{"compound": "the gas-phase reaction SbCl2(OSiMe3) → SbCl2 + OSiMe3", "method": "a collision-limit estimate on PBE0-D3(BJ)", "remark": "not checked against measurements", "log10 of an upper bound on the high-pressure rate constant in s⁻¹ (200 °C)": -20.4, "log10 of an upper bound on the high-pressure rate constant in s⁻¹ (300 °C)": -13.4, "log10 of an upper bound on the high-pressure rate constant in s⁻¹ (400 °C)": -8.5}
{"compound": "gas-phase reaction Mo(NMe2)6 → Mo(NMe2)5 + NMe2", "method": "a collision-limit estimate on r2SCAN-D4//PBE0-D3(BJ)", "remark": "not checked against measurements", "log10 of an upper bound on the high-pressure rate constant in s⁻¹ (200 °C)": 1.8, "log10 of an upper bound on the high-pressure rate constant in s⁻¹ (300 °C)": 5.3, "log10 of an upper bound on the high-pressure rate constant in s⁻¹ (400 °C)": 7.7}
{"compound": "the gas-phase reaction Zn(acac)2(NHMe2) → Zn(acac)2 + HNMe2", "system": "acac: acetylacetonato", "method": "a collision-limit estimate on r2SCAN-D4//PBE0-D3(BJ)", "remark": "not checked against measurements", "log10 of an upper bound on the high-pressure rate constant in s⁻¹ (200 °C)": 11.8, "log10 of an upper bound on the high-pressure rate constant in s⁻¹ (300 °C)": 12.9}
{"compound": "gas-phase reaction ZnHMe → ZnH + Me", "method": "a collision-limit estimate on PBE0-D3(BJ)", "remark": "not checked against measurements", "log10 of an upper bound on the high-pressure rate constant in s⁻¹ (200 °C)": -15.3, "log10 of an upper bound on the high-pressure rate constant in s⁻¹ (300 °C)": -9.6, "log10 of an upper bound on the high-pressure rate constant in s⁻¹ (400 °C)": -5.5}
{"compound": "the gas-phase reaction Zr(OMe)3(OiPr) → Zr(OMe)3 + OiPr", "method": "a collision-limit estimate on PBE0-D3(BJ)", "remark": "not checked against measurements", "log10 of an upper bound on the high-pressure rate constant in s⁻¹ (200 °C)": -30.7, "log10 of an upper bound on the high-pressure rate constant in s⁻¹ (300 °C)": -21.8, "log10 of an upper bound on the high-pressure rate constant in s⁻¹ (400 °C)": -15.5}
{"compound": "gas-phase reaction [AlHMe2]2 → 2 AlHMe2", "method": "a collision-limit estimate on ωB97M-V//PBE0-D3(BJ)", "remark": "not checked against measurements", "log10 of an upper bound on the high-pressure rate constant in s⁻¹ (200 °C)": 4.0, "log10 of an upper bound on the high-pressure rate constant in s⁻¹ (300 °C)": 6.7, "log10 of an upper bound on the high-pressure rate constant in s⁻¹ (400 °C)": 8.5}
{"compound": "gas-phase reaction Cr(CO)5(SMe2) → Cr(CO)5 + Me2S", "method": "a collision-limit estimate on ωB97M(2)//PBE0-D3(BJ)", "remark": "not checked against measurements", "log10 of an upper bound on the high-pressure rate constant in s⁻¹ (200 °C)": 1.1, "log10 of an upper bound on the high-pressure rate constant in s⁻¹ (300 °C)": 4.2, "log10 of an upper bound on the high-pressure rate constant in s⁻¹ (400 °C)": 6.4}
{"compound": "gas-phase reaction Mo(CO)5(PF3) → Mo(CO)4(PF3) + CO", "method": "a collision-limit estimate on CCSD(T)//PBE0-D3(BJ)", "remark": "not checked against measurements", "log10 of an upper bound on the high-pressure rate constant in s⁻¹ (200 °C)": -0.5, "log10 of an upper bound on the high-pressure rate constant in s⁻¹ (300 °C)": 2.6, "log10 of an upper bound on the high-pressure rate constant in s⁻¹ (400 °C)": 4.8}
{"compound": "gas-phase reaction BH2Br → BH2 + Br", "method": "a collision-limit estimate on r2SCAN-D4//PBE0-D3(BJ)", "remark": "not checked against measurements", "log10 of an upper bound on the high-pressure rate constant in s⁻¹ (200 °C)": -31.8, "log10 of an upper bound on the high-pressure rate constant in s⁻¹ (300 °C)": -23.4, "log10 of an upper bound on the high-pressure rate constant in s⁻¹ (400 °C)": -17.4}
{"compound": "the gas-phase reaction ZrCl4(NHMe2) → ZrCl4 + HNMe2", "method": "a collision-limit estimate on ωB97M(2)//PBE0-D3(BJ)", "remark": "not checked against measurements", "log10 of an upper bound on the high-pressure rate constant in s⁻¹ (200 °C)": 6.2, "log10 of an upper bound on the high-pressure rate constant in s⁻¹ (300 °C)": 8.3, "log10 of an upper bound on the high-pressure rate constant in s⁻¹ (400 °C)": 9.7}
{"compound": "gas-phase reaction TaCl4(acac) → TaCl4 + acac", "system": "acac: acetylacetonato", "method": "a collision-limit estimate on r2SCAN-D4//PBE0-D3(BJ)", "remark": "not checked against measurements", "log10 of an upper bound on the high-pressure rate constant in s⁻¹ (200 °C)": -24.4, "log10 of an upper bound on the high-pressure rate constant in s⁻¹ (300 °C)": -16.5, "log10 of an upper bound on the high-pressure rate constant in s⁻¹ (400 °C)": -10.9}
{"compound": "gas-phase reaction WF5(NCO) → WF5 + NCO", "method": "a collision-limit estimate on ωB97M-V//PBE0-D3(BJ)", "remark": "not checked against measurements", "log10 of an upper bound on the high-pressure rate constant in s⁻¹ (200 °C)": -17.7, "log10 of an upper bound on the high-pressure rate constant in s⁻¹ (300 °C)": -11.1, "log10 of an upper bound on the high-pressure rate constant in s⁻¹ (400 °C)": -6.5}
{"compound": "gas-phase reaction HfF4 → HfF3 + F", "method": "a collision-limit estimate on ωB97M-V//PBE0-D3(BJ)", "remark": "not checked against measurements", "log10 of an upper bound on the high-pressure rate constant in s⁻¹ (200 °C)": -55.8, "log10 of an upper bound on the high-pressure rate constant in s⁻¹ (300 °C)": -43.0, "log10 of an upper bound on the high-pressure rate constant in s⁻¹ (400 °C)": -34.1}
{"compound": "gas-phase reaction Pt(guan)2 → Pt(guan) + guan", "system": "guan: N,N'-diisopropyl-2-dimethylamidoguanidinato", "method": "a collision-limit estimate on ωB97M(2)//PBE0-D3(BJ)", "remark": "not checked against measurements", "log10 of an upper bound on the high-pressure rate constant in s⁻¹ (200 °C)": -30.4, "log10 of an upper bound on the high-pressure rate constant in s⁻¹ (300 °C)": -21.2, "log10 of an upper bound on the high-pressure rate constant in s⁻¹ (400 °C)": -14.7}
{"compound": "gas-phase reaction AgMe → Ag + Me", "method": "a collision-limit estimate on ωB97M-V//PBE0-D3(BJ)", "remark": "not checked against measurements; may be wrong, to judge by measurements", "log10 of an upper bound on the high-pressure rate constant in s⁻¹ (200 °C)": -4.6, "log10 of an upper bound on the high-pressure rate constant in s⁻¹ (300 °C)": -1.0, "log10 of an upper bound on the high-pressure rate constant in s⁻¹ (400 °C)": 1.5}
{"compound": "gas-phase reaction Hf(OH)4 → Hf(OH)3 + OH", "method": "a collision-limit estimate on CCSD(T)//PBE0-D3(BJ)", "remark": "not checked against measurements", "log10 of an upper bound on the high-pressure rate constant in s⁻¹ (200 °C)": -43.3, "log10 of an upper bound on the high-pressure rate constant in s⁻¹ (300 °C)": -32.8, "log10 of an upper bound on the high-pressure rate constant in s⁻¹ (400 °C)": -25.5}
{"compound": "gas-phase reaction [TaF5]2 → 2 TaF5", "method": "a collision-limit estimate on ωB97M(2)//PBE0-D3(BJ)", "remark": "not checked against measurements", "log10 of an upper bound on the high-pressure rate constant in s⁻¹ (200 °C)": 6.0, "log10 of an upper bound on the high-pressure rate constant in s⁻¹ (300 °C)": 8.2, "log10 of an upper bound on the high-pressure rate constant in s⁻¹ (400 °C)": 9.7}
{"compound": "the gas-phase reaction ZrPh(NMe2)3 → Zr(NMe2)3 + Ph", "method": "a collision-limit estimate on r2SCAN-D4//PBE0-D3(BJ)", "remark": "not checked against measurements", "log10 of an upper bound on the high-pressure rate constant in s⁻¹ (200 °C)": -17.2, "log10 of an upper bound on the high-pressure rate constant in s⁻¹ (300 °C)": -10.8, "log10 of an upper bound on the high-pressure rate constant in s⁻¹ (400 °C)": -6.4}
{"compound": "gas-phase reaction [Ag(OEt)]2 → 2 Ag(OEt)", "method": "a collision-limit estimate on ωB97M(2)//PBE0-D3(BJ)", "remark": "not checked against measurements", "log10 of an upper bound on the high-pressure rate constant in s⁻¹ (200 °C)": -1.1, "log10 of an upper bound on the high-pressure rate constant in s⁻¹ (300 °C)": 2.5, "log10 of an upper bound on the high-pressure rate constant in s⁻¹ (400 °C)": 5.1}
{"compound": "the gas-phase reaction [Li(OEt)]2 → 2 Li(OEt)", "method": "a collision-limit estimate on CCSD(T)//PBE0-D3(BJ)", "remark": "not checked against measurements", "log10 of an upper bound on the high-pressure rate constant in s⁻¹ (200 °C)": -8.0, "log10 of an upper bound on the high-pressure rate constant in s⁻¹ (300 °C)": -3.3, "log10 of an upper bound on the high-pressure rate constant in s⁻¹ (400 °C)": 0.0}
{"compound": "gas-phase reaction TaEtF4 → TaEtF3 + F", "method": "a collision-limit estimate on ωB97M-V//PBE0-D3(BJ)", "remark": "not checked against measurements", "log10 of an upper bound on the high-pressure rate constant in s⁻¹ (200 °C)": -47.2, "log10 of an upper bound on the high-pressure rate constant in s⁻¹ (300 °C)": -35.9, "log10 of an upper bound on the high-pressure rate constant in s⁻¹ (400 °C)": -28.0}
{"compound": "gas-phase reaction ZnCl(OtBu) → Zn(OtBu) + Cl", "method": "a collision-limit estimate on r2SCAN-D4//PBE0-D3(BJ)", "remark": "not checked against measurements", "log10 of an upper bound on the high-pressure rate constant in s⁻¹ (200 °C)": -31.0, "log10 of an upper bound on the high-pressure rate constant in s⁻¹ (300 °C)": -22.7, "log10 of an upper bound on the high-pressure rate constant in s⁻¹ (400 °C)": -16.8}
{"compound": "gas-phase reaction [ZnClBr]2 → 2 ZnClBr", "method": "a collision-limit estimate on PBE0-D3(BJ)", "remark": "not checked against measurements", "log10 of an upper bound on the high-pressure rate constant in s⁻¹ (200 °C)": 7.3, "log10 of an upper bound on the high-pressure rate constant in s⁻¹ (300 °C)": 9.1, "log10 of an upper bound on the high-pressure rate constant in s⁻¹ (400 °C)": 10.3}
{"compound": "gas-phase reaction [YF3]2 → 2 YF3", "method": "a collision-limit estimate on CCSD(T)//PBE0-D3(BJ)", "remark": "not checked against measurements", "log10 of an upper bound on the high-pressure rate constant in s⁻¹ (200 °C)": -10.8, "log10 of an upper bound on the high-pressure rate constant in s⁻¹ (300 °C)": -5.7, "log10 of an upper bound on the high-pressure rate constant in s⁻¹ (400 °C)": -2.2}